Computed values

a-Al2O3 on a-InGa3Zn2O8, Zn atom (bonded to 4 O at 2.00 to 2.05 Å; bonded to the added O; 5.9 Å into the amorphous InGa3Zn2O8 from the interface) at interstitial O (charge -2; 6.5 Å into the amorphous InGa3Zn2O8 from the interface) in a stack
functional: HSE06 ΔSCF
remark: atoms' shifts narrowly missed their lab check; one small model of the interface; includes a wider rearrangement of the stack; atoms move off their sites
ΔBE(Zn 2p) vs. the interior mean of defect-free amorphous InGa3Zn2O8: -0.04 eV

amorphous indium-zinc oxide (1:2 In:Zn), Zn atom (neighbours O at 1.98, 1.99, 2.17 and 2.20 Å; H at 1.67 Å; nearest metal Zn at 2.92 Å; 1.67 Å from the defect) at interstitial H (charge -1; as H on metal; nearest metals Zn at 1.7 Å, Zn at 2.0 Å, In at 2.0 Å, In at 2.8 Å and Zn at 3.3 Å)
functional: HSE06 ΔSCF on r²SCAN geometries
remark: not checked against measurements; a learned potential made the glass; it may ionize in a larger cell; usually not the lowest form at this charge; without the cell's charged background, about 0.2 eV higher per unit of positive charge
ΔEB(Zn 2p) with respect to the pristine-film Zn average: -0.32 eV

sphalerite ZnSe, zinc-site lithium, charge -1, atom: Zn with 4 Se at 2.41 to 2.47 Å, 4.0 Å from the defect
functional: HSE06 ΔSCF on r²SCAN geometries
remark: such values missed their lab check, which had only other elements
Zn 2p core-level shift (CLS) referenced to the ideal bulk crystal: -0.39 eV

amorphous InGaZnO_x (In/Ga/Zn molar ratio 4/1/1), Zn atom (neighbours O at 2.00, 2.02, 2.08, 2.12 and 2.13 Å; nearest metal In at 3.02 Å), quenched structure 7, no defects
functional: r²SCAN ΔSCF
remark: not checked against measurements; a learned potential made the glass
ΔEB(Zn 2p) with respect to the pristine-film Zn average: -0.36 eV

amorphous InGaZnO_x (In/Ga/Zn molar ratio 1/3/6), Zn atom (neighbours O at 1.90, 1.90 and 2.00 Å; H at 1.63 Å; nearest metal Zn at 2.82 Å; 1.63 Å from the defect) at interstitial H (charge -1; as H on metal; nearest metals Zn at 1.6 Å, Zn at 1.7 Å, Zn at 2.8 Å, Zn at 2.8 Å and Ga at 2.9 Å)
functional: LAK ΔSCF on r²SCAN geometries
remark: not checked against measurements; a learned potential made the glass; usually not the lowest form at this charge; includes a lasting rearrangement of the glass; without the cell's charged background, about 0.2 eV higher per unit of positive charge
ΔEB(Zn 2p) with respect to the pristine-film Zn average: -0.39 eV

a-HfO2 on a-InGaZnO4, Zn atom (bonded to 4 O at 1.92 to 2.07 Å; 3.6 Å from the defect's centre; 1.2 Å into the amorphous HfO2 from the interface) at an O vacancy (charge +2; 2.4 Å into the amorphous InGaZnO4 from the interface) in a stack
functional: HSE06 ΔSCF
remark: atoms' shifts narrowly missed their lab check; one small model of the interface; includes a wider rearrangement of the stack; atoms move off their sites; the band offset between the layers probably has the wrong sign
ΔBE(Zn 2p) vs. the interior mean of defect-free amorphous InGaZnO4: -0.01 eV

amorphous gallium-zinc oxide (1:2 Ga:Zn), Zn atom (neighbours O at 1.85, 1.87 and 2.02 Å; nearest metal Zn at 2.80 Å; 2.31 Å from the defect) at an O vacancy (charge +2; the missing O was bonded to 1 Ga and 3 Zn; nearest metals Ga at 2.1 Å, Zn at 2.3 Å, Zn at 2.4 Å, Zn at 2.5 Å and Zn at 3.2 Å)
functional: LAK ΔSCF on r²SCAN geometries
remark: not checked against measurements; a learned potential made the glass; without the cell's charged background, about 0.2 eV higher per unit of positive charge
ΔEB(Zn 2p) with respect to the pristine-film Zn average: 0.76 eV

a-Al2O3 on a-In3GaZn2O8, Zn atom (bonded to 4 O at 1.91 to 2.00 Å; 2.4 Å from the defect's centre; 6.6 Å into the amorphous In3GaZn2O8 from the interface) at interstitial H (charge +1; 6.8 Å into the amorphous In3GaZn2O8 from the interface) in a stack
functional: PBEsol ΔSCF on HSE06 geometries
remark: atoms' shifts narrowly missed their lab check; one small model of the interface
ΔBE(Zn 2p) vs. the interior mean of defect-free amorphous In3GaZn2O8: 0.48 eV
initial-state part of ΔEB(Zn 2p) w.r.t. the mean EB of interior sites in amorphous In3GaZn2O8 with the defect absent: 0.39 eV
final-state shift ΔEFS(Zn 2p) vs. the mean line inside a-In3GaZn2O8 without the defect: 0.09 eV